DFT results

We ran PET-OMat-S (machine-learned potential) on In5P3S3 [#25] and found that its G_Hill is 18.28 GPa, its Young's modulus E in the Hill approximation is 46.63 GPa, its highest zone-center phonon frequency of the computed cell is 351.2 cm⁻¹, its ν (Hill average) is 0.276, its speed of sound (longitudinal, polycrystalline) is 3.763 km/s and its transverse acoustic velocity vT in polycrystalline form is 2.095 km/s.
We ran DFT-PBEsol on a neutral yttrium vacancy defect (VY) (5-fold site) in FeY2C2 [#12] (30-atom cell) and found that its DOS near EF (about ±0.4 eV) is 0.608 states/eV per atom, its electron spin polarization in an energy window around EF is 7.18 %, its total spin magnetic moment of the cell is 2.732 μB and its largest local spin magnetic moment μ_spin is 0.729 μB.
We ran r2SCAN+SOC on Mo2ZrSiC4 [#156] and found that its DOS near EF (about ±0.4 eV) is 0.351 states/eV per atom.
When MgFeBi2O6 [R3] is calculated with r2SCAN+rVV10, the DOS near EF (about ±0.4 eV) is 0.228 states/eV per atom, the electron spin polarization in an energy window around EF is 98.66 % and the largest local spin magnetic moment μ_spin is 3.347 μB.
We ran hybrid DFT (HSE06) on an IrFe7(100) slab [#139] (6.0 Å film) and found that its workfunction is 4.80 eV.
We ran DFT (LDA) on Li3PTe4 [#31] and found that its calculated band-gap energy is 0.86 eV.
We ran DFT-PBEsol on Pt4LaCa [#216] and found that its DOS near EF (about ±0.4 eV) is 0.582 states/eV per atom.
We ran DFT-PBEsol on niobium at the tantalum position (NbTa) in Mn3Ta2Ge [#166] (1 in 8) and found that its DOS near EF (about ±0.4 eV) is 0.966 states/eV per atom, its electron spin polarization in an energy window around EF is 45.72 %, its total spin magnetic moment of the cell is 11.83 μB and its largest local spin magnetic moment μ_spin is 1.125 μB.
We ran SevenNet-l3i5+D3(BJ) (machine-learned potential) on Ti3Ca2O8 [#12] and found that its average volume per atom is 12.3 A^3/atom.
We ran r2SCAN+D3(BJ) on a sheet of HfTa2TiSe8 [Cm] (2 layers) and found that its DOS near EF (about ±0.2 eV) is 0.433 states/eV per atom.
When sulfur at the carbon position (SC) (site 3 of 3) in Nb5TaC6 [#155] (1 in 12) is calculated with DFT (LDA) (remark: doubtful: it includes the strain energy of another functional's geometry), the energy of substitution is 0.19 eV.
We ran hybrid DFT (HSE06) on a ZnBaOS(11-20) slab [#156] (8.0 Å film) and found that its ionization potential (IP) is 5.09 eV.
When a neutral barium-on-strontium antisite (BaSr) in AlPdSrBa [#160] (28-atom cell) is calculated with DFT (r2SCAN), the average outward movement of the atoms coordinating the defect site is 0.008 Å and the greatest distance moved by any host atom is 0.030 Å.
When a Cu4Ag(101) slab [#129] (10.7 Å film) is calculated with hybrid DFT (HSE06), the calculated band-gap energy is 0.00 eV.
When a Bi2Sn3PdSr3(10-10) slab [#189] (14.1 Å film) is calculated with BEEF-vdW, the DOS near EF (about ±0.2 eV) is 0.329 states/eV per atom.
We ran MS0 on In5CaO8 [#216] and found that its DOS near EF (about ±0.4 eV) is 0.100 states/eV per atom.
We ran TM on V3S4 [#12] and found that its magnetic moment is 0.28 Bohr magnetons per atom.
We ran DFT (r2SCAN) on Mn substituting for Mg (10-fold site) in Mg4AuSn [R-3m] (1 in 16) and found that its DOS near EF (about ±0.4 eV) is 0.373 states/eV per atom, its electron spin polarization in an energy window around EF is -6.42 % and its largest local spin magnetic moment μ_spin is 4.412 μB.
When an In5P3As2(100) slab [#5] (14.1 Å film) is calculated with DFT-PBEsol, the electron affinity (EA) is 3.64 eV.
We ran PET-OMat-S (machine-learned potential) on a neutral K vacancy in KCNS [Pbcm] (32-atom cell, from the pure elements) and found that its formation energy is 2.99 eV.
We ran DFT (r2SCAN) on Zr substituting for La in La2Zn4Ga3Sn [C222] (1 in 6) and found that its DOS near EF (about ±0.4 eV) is 0.259 states/eV per atom.
We ran r2SCAN+D3(BJ) on Li2SiTeO6 [#146] and found that its calculated largest spacing between adjacent energy levels near the Fermi level is 4.451 eV and its calculated HOMO-LUMO gap is 4.451 eV.
We ran DFT (LDA) on nickel at the iron position (NiFe) (site 4 of 4) in PtCo2Fe13 [#123] (7.69% Ni) and found that its DOS near EF (about ±0.4 eV) is 1.003 states/eV per atom, its electron spin polarization in an energy window around EF is -27.95 %, its total spin magnetic moment of the cell is 35.03 μB and its largest local spin magnetic moment μ_spin is 2.603 μB.
When a (110) film of ThIrBi (about 7 Å thick, with Y for the outermost Th) is calculated with mBEEF, the DOS near EF (about ±0.2 eV) is 0.862 states/eV per atom.